r²SCAN+rVV10 gives Cl4H2LaPr (P-6m2) an energy separation ΔE to the next valence band of 0.18 eV.
r²SCAN predicts that CaHK3O8P2 (C2/m) has an energy separation ΔE to the next valence band of 0.05 eV.
r²SCAN predicts that AuLaO (P4/nmm) has an energy separation ΔE to the next valence band of 2.10 eV.
r²SCAN+rVV10 predicts that C14H18Cl2N2O2Ti (Cc) has an energy separation ΔE to the next valence band of 0.00 eV.